Calculated properties

compound  method  d(W–F) at the transition state for the bond being cleaved [Å]  rigid-slab imaginary frequency at the first-order saddle point, given as a positive number [1/cm]  Bader charge on the adsorbate in the transition state (net) [e]  zero-point energy correction to the forward activation energy [eV]
WOF* → WO* + F* on W(110)  rev-vdW-DF2  3.17  158  -1.19  -0.02